First-principles data

Sr<sub>3</sub>Cu<sub>2</sub>Au<sub>4</sub> (C2/m, monoclinic) was studied in r²SCAN, where its interband ε2 (0.5 eV) equals 40, its interband ε2 (0.75 eV) equals 15, its interband ε2 (1 eV) equals 6.7, its interband ε2 (1.25 eV) equals 6.8, its interband ε2 (1.5 eV) equals 13 and its interband ε2 (2 eV) equals 9.7.
BaSrCa<sub>2</sub>Ni (P4/mmm, tetragonal) was studied in r²SCAN, where its interband ε2 (0.5 eV) equals 36, its interband ε2 (0.75 eV) equals 37, its interband ε2 (1 eV) equals 30, its interband ε2 (1.25 eV) equals 19, its interband ε2 (1.5 eV) equals 16 and its interband ε2 (2 eV) equals 10.
Y6As2TeSe3 (C2/m) was studied in r2SCAN+rVV10, where its interband ε2 (0.5 eV) equals 82, its interband ε2 (0.75 eV) equals 22, its interband ε2 (1 eV) equals 8.5, its interband ε2 (1.25 eV) equals 4.7, its interband ε2 (1.5 eV) equals 2.9 and its interband ε2 (2 eV) equals 1.7.
Within r²SCAN, zirconium tin carbide MAX phase (P6<sub>3</sub>/mmc, hexagonal) is found to have an interband ε2 (0.5 eV) of 22, an interband ε2 (0.75 eV) of 29, an interband ε2 (1 eV) of 23, an interband ε2 (1.25 eV) of 17, an interband ε2 (1.5 eV) of 17 and an interband ε2 (2 eV) of 16.